Calculated properties

formula	symmetry	system	functional	surface energy [J/m²]
orthorhombic NbMo (010) surface	Cmmm	18.2-Å-thick slab	DFT (PBEsol)	2.74
orthorhombic ordered Hf0.5Ti0.5O2 (100) surface	Pmn21	3.9-Å-thick slab	DFT (PBEsol)	0.50